r2SCAN predicts that a (11-20)-oriented PdNi3In6 surface (P3m1) (4.4 Å thick layer) has a mean distance to the closest neighbouring atom of 2.638 angstrom, a slab thickness between the outermost nuclei of 2.733 angstrom and a minimum interatomic distance of 2.581 angstrom.
r2SCAN gives a (1 0 1)-oriented Zr4PtGa surface (P4/mcc) (4.2 Å thick layer) a mean distance to the closest neighbouring atom of 2.721 angstrom, a slab thickness between the outermost nuclei of 2.695 angstrom and a minimum interatomic distance of 2.586 angstrom.
r2SCAN predicts that a (0 1 0)-oriented NiB surface (Pnma) (8.9 Å thick layer) has a mean distance to the closest neighbouring atom of 1.921 angstrom, a slab thickness between the outermost nuclei of 7.266 angstrom and a minimum interatomic distance of 1.762 angstrom.
r2SCAN predicts that the (110) surface of CaLaInGa (F-43m) (8.0 Å film) has a mean distance to the closest neighbouring atom of 3.245 angstrom and a slab thickness between the outermost nuclei of 5.682 angstrom.
PBEsol gives a (001) thin film of Ir2O2F3 (~11 Å thick, indexed on the ordered crystal's axes, outermost F replaced by Br) a mean distance to the closest neighbouring atom of 1.984 angstrom, a thickness between the outermost atoms of 11.79 angstrom and a first-neighbor distance from a substitutional site to the film's host atoms of 2.395 angstrom.
HSE06 predicts that a (1 0 0)-oriented GaAl2AsSb2 surface (I-4m2) (6.4 Å thick layer) has a mean distance to the closest neighbouring atom of 2.557 angstrom, a slab thickness between the outermost nuclei of 4.864 angstrom and a minimum interatomic distance of 2.453 angstrom.
r2SCAN gives a (1 1 0)-oriented Ti5MoZn4 surface (P4/mmm) (6.7 Å thick layer) a mean distance to the closest neighbouring atom of 2.665 angstrom, a slab thickness between the outermost nuclei of 4.614 angstrom and a minimum interatomic distance of 2.615 angstrom.
r2SCAN predicts that the (110) surface of Y4RuNi3 (P4/mmm) (7.1 Å film) has a mean distance to the closest neighbouring atom of 2.823 angstrom, a slab thickness between the outermost nuclei of 4.895 angstrom and a minimum interatomic distance of 2.715 angstrom.
PBEsol predicts that the (110) surface of Co5Si (P4/mmm) (5.4 Å film) has a mean distance to the closest neighbouring atom of 2.323 angstrom, a slab thickness between the outermost nuclei of 4.160 angstrom and a minimum interatomic distance of 2.256 angstrom.
r2SCAN gives a (1 1 0)-oriented AuInSn surface (F-43m) (4.7 Å thick layer) a mean distance to the closest neighbouring atom of 2.820 angstrom, a slab thickness between the outermost nuclei of 2.501 angstrom and a minimum interatomic distance of 2.810 angstrom.
r2SCAN gives a (10-10)-oriented Mg5Zn surface (R32) (4.6 Å thick layer) a mean distance to the closest neighbouring atom of 2.871 angstrom, a slab thickness between the outermost nuclei of 3.467 angstrom and a minimum interatomic distance of 2.753 angstrom.
r2SCAN gives the (010) surface of MnPt2Zn8 (Immm) (7.0 Å film) (remark: not the ground state) a mean distance to the closest neighbouring atom of 2.571 angstrom, a slab thickness between the outermost nuclei of 6.003 angstrom and a minimum interatomic distance of 2.521 angstrom.
PBEsol gives a (110) thin film of Ba2MgAu (~8 Å thick, indexed on the ordered crystal's axes, outermost Au replaced by Ni) a mean distance to the closest neighbouring atom of 3.244 angstrom, a thickness between the outermost atoms of 5.605 angstrom and a first-neighbor distance from a substitutional site to the film's host atoms of 2.903 angstrom.
r2SCAN predicts that the (110) surface of SrAg2Al2 (P4/nmm) (4.4 Å film) has a mean distance to the closest neighbouring atom of 2.704 angstrom, a slab thickness between the outermost nuclei of 2.780 angstrom and a minimum interatomic distance of 2.546 angstrom.
r2SCAN predicts that the (11-20) surface of BaZn2Al (R3m) (4.3 Å film) has a mean distance to the closest neighbouring atom of 2.754 angstrom, a slab thickness between the outermost nuclei of 2.675 angstrom and a minimum interatomic distance of 2.533 angstrom.
HSE06 predicts that a (11-20)-oriented CaPdSeO6 surface (P312) (5.0 Å thick layer) has a mean distance to the closest neighbouring atom of 1.794 angstrom, a slab thickness between the outermost nuclei of 4.409 angstrom and a minimum interatomic distance of 1.630 angstrom.
r2SCAN predicts that the (10-10) surface of In3Sb2 (P-3m1) (4.2 Å film) has a mean distance to the closest neighbouring atom of 2.990 angstrom, a slab thickness between the outermost nuclei of 2.659 angstrom and a minimum interatomic distance of 2.897 angstrom.
r2SCAN predicts that a (0001)-oriented Ba3RhC3N3 surface (P63/m) (5.7 Å thick layer) has a mean distance to the closest neighbouring atom of 1.768 angstrom, a slab thickness between the outermost nuclei of 2.879 angstrom and a minimum interatomic distance of 1.229 angstrom.
r2SCAN gives the (100) surface of LaZnRhGe2 (I-4m2) (6.2 Å film) a mean distance to the closest neighbouring atom of 2.587 angstrom, a slab thickness between the outermost nuclei of 4.750 angstrom and a minimum interatomic distance of 2.415 angstrom.
PBEsol predicts that a (1 1 1)-oriented L12 USn3 surface (10.5 Å thick layer) (remark: not the ground state; doubtful) has a mean distance to the closest neighbouring atom of 3.108 angstrom, a slab thickness between the outermost nuclei of 8.209 angstrom and a minimum interatomic distance of 3.059 angstrom.
r2SCAN gives a (1 0 0)-oriented Nb4N5 surface (I4/m) (10.2 Å thick layer) a mean distance to the closest neighbouring atom of 2.037 angstrom, a slab thickness between the outermost nuclei of 9.770 angstrom and a minimum interatomic distance of 1.874 angstrom.
r2SCAN predicts that a (1 0 0)-oriented Sr5O4 surface (I4/m) (8.2 Å thick layer) has a mean distance to the closest neighbouring atom of 2.401 angstrom, a slab thickness between the outermost nuclei of 7.294 angstrom and a minimum interatomic distance of 2.266 angstrom.
r2SCAN+rVV10 predicts that a two-dimensional crystal of CoFCl (P21/m) (2-layer stack) has a mean distance to the closest neighbouring atom of 2.149 angstrom, a thickness between the outermost atoms of 8.384 angstrom and an average spacing between neighboring layers of 5.489 angstrom.
r2SCAN predicts that the (10-10) surface of KSrSb (P63/mmc) (15.0 Å film) has a mean distance to the closest neighbouring atom of 3.327 angstrom, a slab thickness between the outermost nuclei of 13.46 angstrom and a minimum interatomic distance of 3.238 angstrom.
r2SCAN gives a (1 0 0)-oriented Zn5S4Se surface (I-4m2) (5.7 Å thick layer) a mean distance to the closest neighbouring atom of 2.293 angstrom, a slab thickness between the outermost nuclei of 4.307 angstrom and a minimum interatomic distance of 2.258 angstrom.
PBEsol predicts that a (001) thin film of Sr2SbBr (≈10-Å-thick layer, film plane {100} in the underlying cubic frame, outermost Sb exchanged for As) has a mean distance to the closest neighbouring atom of 3.149 angstrom, a thickness between the outermost atoms of 6.677 angstrom and a first-neighbor distance from a substitutional site to the film's host atoms of 3.026 angstrom.
PBEsol predicts that a (1 1 0)-oriented MnFeGa surface (I4mm) (3.7 Å thick layer) has a mean distance to the closest neighbouring atom of 2.445 angstrom, a slab thickness between the outermost nuclei of 2.600 angstrom and a minimum interatomic distance of 2.384 angstrom.
HSE06 predicts that a (10-10)-oriented ScAgSe2 surface (P-3m1) (13.4 Å thick layer) has a mean distance to the closest neighbouring atom of 2.703 angstrom, a slab thickness between the outermost nuclei of 12.29 angstrom and a minimum interatomic distance of 2.605 angstrom.
r2SCAN gives a (1 0 0)-oriented IrCoNi2Al4 surface (I4mm) (6.0 Å thick layer) a mean distance to the closest neighbouring atom of 2.456 angstrom, a slab thickness between the outermost nuclei of 4.271 angstrom and a minimum interatomic distance of 2.388 angstrom.
r2SCAN gives a (1 0 0)-oriented Ta2AuAl surface (I4/mmm) (5.8 Å thick layer) a mean distance to the closest neighbouring atom of 2.704 angstrom, a slab thickness between the outermost nuclei of 3.883 angstrom and a minimum interatomic distance of 2.648 angstrom.
PBEsol predicts that a (11-20) film of LaAgPb (about 7 Å thick, with Cu for the outermost Ag) has a mean distance to the closest neighbouring atom of 2.904 angstrom, a thickness between the outermost atoms of 5.192 angstrom and a first-neighbor distance from a substitutional site to the film's host atoms of 2.777 angstrom.
PBEsol gives a (1 0 0)-oriented NbFe4B2 surface (Cmmm) (5.0 Å thick layer) a mean distance to the closest neighbouring atom of 2.039 angstrom, a slab thickness between the outermost nuclei of 3.591 angstrom and a minimum interatomic distance of 1.719 angstrom.